- gamma-indium monoselenide: PBE+D3+SOC (remark: doubtful: it includes the strain energy of another functional's geometry) formation energy per atom -0.55 eV per atom [measured: formation enthalpy = -118 kJ/mol (rhombohedral, 298 K)]
- NiCoSi2 (Pmn2_1, no. 31): r2SCAN+rVV10 (remark: doubtful: it includes the strain energy of another functional's geometry) formation energy per atom -0.48 eV per atom
- Ga2InScSe6 (P-3m1, no. 164): PBEsol formation energy per atom -0.71 eV per atom
- Bi2Pd2Ba (P4/mmm, no. 123): PBEsol formation energy per atom -0.50 eV per atom
- Ge3SSe2 (Immm): PBEsol formation energy per atom -0.24 eV per atom
- Rh2Pb2O5 (P4/mmm, no. 123): SCAN (remark: doubtful: it includes the strain energy of another functional's geometry) formation energy per atom -0.84 eV per atom
- CoI2 (P4/mmm): LDA (remark: not the ground state; doubtful: it includes the strain energy of another functional's geometry) formation energy per atom 0.20 eV per atom [measured: CoI2 (CdI2 type, P-3m1): formation enthalpy = -21 kcal/mol (298 K)]
- PbCdSe2 (R-3m): SevenNet-0 (machine-learned potential) formation energy per atom -0.52 eV per atom
- tungsten mononitride (WN) (P6_3/mmc, no. 194): LDA formation energy per atom -0.65 eV per atom [measured: WN (phase not stated): formation enthalpy = -24 kJ/mol, or -0.124 eV/atom]
- SnInCu6 (P4/mmm, no. 123): LDA (remark: doubtful: it includes the strain energy of another functional's geometry) formation energy per atom 0.06 eV per atom
- ordered ReSe0.5Te1.5 (P2_1/m, no. 11): PET-OMAD-S (machine-learned potential) (remark: doubtful: it includes the strain energy of another functional's geometry) formation energy per atom -0.04 eV per atom
- Sn3HfSe8 (P1, no. 1): PBE formation energy per atom -0.40 eV per atom
- Ni3PtGeSi3 (Pm, no. 6): BLYP formation energy per atom -0.28 eV per atom
- Al3NiPtIr (P4mm, no. 99): MACE-MPA-0 (machine-learned potential) formation energy per atom -0.84 eV per atom
- AlScY2O6 (R-3, no. 148): SevenNet-l3i5 (machine-learned potential) formation energy per atom -3.36 eV per atom
- dihafnium nitride (Hf2N) (P4_2/mnm, no. 136): PET-OMat-S (machine-learned potential) formation energy per atom -1.30 eV per atom
- ZrSi2N4 (I-42d, no. 122): PBE formation energy per atom -1.08 eV per atom
- Ga10Mn2HfSr (Pmmm, no. 47): PBEsol (remark: doubtful: it includes the strain energy of another functional's geometry) formation energy per atom -0.22 eV per atom
- perovskite potassium magnesium trifluoride (Pm-3m, no. 221): PET-MAD-S 1.6 (machine-learned potential) formation energy per atom -3.60 eV per atom
- disodium tellurite (Na2TeO3) (Pma2, no. 28): MACE-MPA-0 (machine-learned potential) (remark: doubtful: it includes the strain energy of another functional's geometry) formation energy per atom -1.60 eV per atom [measured: Na2TeO3 (P21/c): formation enthalpy = -1003 kJ/mol]
- PdFeZrSi2 (I-4m2, no. 119): PET-OMat-S (machine-learned potential) formation energy per atom -0.68 eV per atom
- Ge2V2Te5 (P-3m1, no. 164): PBE (remark: doubtful: it includes the strain energy of another functional's geometry) formation energy per atom -0.11 eV per atom
- CuPbRb2Br6 (Fm-3m, no. 225): r²SCAN formation energy per atom -1.34 eV per atom
- Ag2GaAlO4 (Pc): r²SCAN (remark: doubtful: it includes the strain energy of another functional's geometry) formation energy per atom -1.74 eV per atom
- Sn2NaAsBr2 (P-6m2, no. 187): PBEsol formation energy per atom -0.74 eV per atom
- orthorhombic cesium tetrahydroaluminate: PET-MAD-S 1.6 (machine-learned potential) formation energy per atom -0.27 eV per atom [measured: CsAlH4 (phase not stated): formation enthalpy = -165 kJ/mol (298 K)]
- Sc2WN2O2 (P-6m2): PBEsol formation energy per atom -1.84 eV per atom
- TiNbPb2O6 (P4/mmm, no. 123): MACE-MPA-0 (machine-learned potential) formation energy per atom -2.26 eV per atom
- CoLaF6 (P4_2/mcm, no. 132): PBE+U formation energy per atom -3.31 eV per atom
- 4H-silicon carbide (P6_3mc, no. 186): r2SCAN+D3(BJ) (remark: doubtful: it includes the strain energy of another functional's geometry) formation energy per atom -0.38 eV per atom [measured: formation enthalpy = -66.6 kJ/mol (4H)]
- Ga2SbBr (Cm, no. 8): r2SCAN+D3(BJ) formation energy per atom -0.28 eV per atom
- HfWNi2 (Pmmm): PBE formation energy per atom -0.07 eV per atom